Calculated properties

We ran DFT (r2SCAN) on an O vacancy with an extra NH near the interface between amorphous InGaZnO$_4$ and its amorphous SiO$_2$ overlayer (structural model 2) (0.5 Å into the amorphous InGaZnO4 from interface 2) (remark: one site in one model; a metastable level in HSE06; the glass itself may hold the carrier; the passivant doesn't stay bonded at the defect; the same calculation in HSE06 missed its lab check) and found that its thermodynamic charge-state transition energy (+1/0) measured from the valence band top of amorphous InGaZnO$_4$ is 0.16 eV.